Simulation summary

Task: estimate the DFT-LDA result for LaMnBiO6 (P312) (remark: not the ground state).
Answer: magnetization M 0.33 μB per atom

Q: What does HSE06 hybrid DFT give for ordered BeZn1.5Cd0.5SeTe2 (C2) (+1% [100] uniaxial strain) (remark: without LO-TO splitting)?
A: The highest Γ-point phonon frequency is 463 1/cm.

Task: estimate the r2SCAN meta-GGA result for Sc2ZnAl intermetallic (Fm-3m).
Answer: cell volume per atom 18.9 Å³/atom

Q: What does optB88-vdW give for two-layer pseudowollastonite (calcium metasilicate) (+2.4% [001] uniaxial strain, lateral dimensions fixed)?
A: The calculated smallest direct gap is 4.793 eV.

Q: What does HSE06 hybrid DFT give for InGaB2As4 (Amm2) (on the lattice of InGaB2P4) (remark: doubtful)?
A: The calculated smallest direct gap is 0.702 eV.

Q: What does optB86b-vdW give for V2CGa (R-3m)?
A: The ΔE_f is -0.51 eV per atom.

Task: estimate the DFT (PBEsol) result for Ga2Te3 (gallium(III) telluride) (P21/m).
Answer: ΔE_f -0.21 eV per atom
In experiments on Ga2Te3 (α, F-43m), the formation enthalpy is -239 kJ/mol.

Task: estimate the AK13 result for strontium aluminum carbide (SrAl2C2) (P-3m1).
Answer: ε_∞ (isotropic average) 7.967, mean long-wavelength refractive index 2.823 and birefringence (n_e − n_o) 0.111

Task: estimate the r2SCAN meta-GGA result for SrHfO3 (Cmcm) (+2% biaxial strain in the (001) plane, other dimensions held).
Answer: calculated bandgap energy 4.55 eV
As measured, unstrained SrHfO3 (cubic perovskite, Pm-3m) has a band gap of 6.1 eV.

Task: estimate the RPA@r2SCAN result for TiMnRhPb intermetallic (F-43m).
Answer: ΔE_f -0.18 eV per atom

Task: estimate the HSE06 hybrid DFT result for lanthanum nickel germanide (LaNiGe) (I41md).
Answer: mean density of states in a window of roughly ±0.2 eV centred on E_F 0.525 states/eV per atom

Q: What does WC give for TiZn intermetallic (P4/nmm) (remark: doubtful)?
A: The mean density of states in a window of roughly ±0.2 eV centred on E_F is 0.860 states/eV per atom and the avg. Fermi velocity v_F is 2.660 10⁵ m/s.

Task: estimate the DFT (PBEsol) result for Ge3Se2Te (P21/m) (remark: doubtful: the cell's symmetry or starting geometry may have kept it from a lower structure; without LO-TO splitting).
Answer: highest Γ-point phonon frequency 180 1/cm

Task: estimate the r2SCAN meta-GGA result for GeSb2Se2Te2 (R-3m) (remark: without LO-TO splitting).
Answer: highest Γ-point phonon frequency 176 1/cm

Task: estimate the r2SCAN meta-GGA result for In3BN2P2 (P-4m2) (+1.5% biaxial strain in the (001) plane, other dimensions held).
Answer: mean density of states in a window of roughly ±0.2 eV centred on E_F 0.091 states/eV per atom, strain energy 5.665 meV/atom and half-trace of the in-plane stress tensor (compression negative) 3.511 GPa

Task: estimate the r2SCAN-L result for α-NbPd3 ((110)-plane biaxial strain: -1%).
Answer: calculated bandgap energy 0.00 eV